DFT results

A neutral Al-on-B antisite in GaAlBN3 (Cc) (36-atom cell, from the pure elements) was studied in GGA-PBEsol, where its formation energy equals -0.51 eV.
Within GGA-PBEsol, a neutral niobium monovacancy (V_Nb) in Rb₂NbCl₆ (Fm-3m, #225) (36-atom simulation cell) is found to have a density of states within about 0.4 eV of the Fermi level of 0.524 states/eV per atom.
Within r²SCAN, a (11-20) surface slab of Rh₂CoAl (~8 Å thick, outermost Al replaced by Pt) is found to have a density of states within about 0.2 eV of the Fermi level of 0.936 states/eV per atom, a spin polarisation near the Fermi level of -16.54 % and a largest spin moment on one atom of 2.116 μB.
Within LDA, Sr₄NbSb₃O₁₄ (Cm, #8) (remark: doubtful: it includes the strain energy of another functional's geometry) is found to have an energy of mixing from Sr2Nb2O7 and Sr2Sb2O7 in the Cmc21 structure of -8.429 meV/atom.
Within HSEsol, neutral nitrogen at an interstitial site (Nᵢ) in Pt₃Cu (C2/m, #12) (36-atom simulation cell) is found to have a density of states within about 0.4 eV of the Fermi level of 0.630 states/eV per atom.
a TiPdNiGa(110) slab (F-43m, #216) (4.2 Å slab) was studied in GGA-PBEsol, where its work function equals 4.40 eV.
Within GGA-PBEsol, an Y₂Se₃(001) slab (Fddd, #70) (6.0 Å slab) is found to have a surface energy of 0.57 J/m2.
Within GGA-PBEsol, CsNa₂AgO₂ (Fmmm, #69) (remark: doubtful: it relaxed to a cell whose proportions differ from the given one's by over 8%) is found to have a median energy of the optical transitions of 5.333 eV.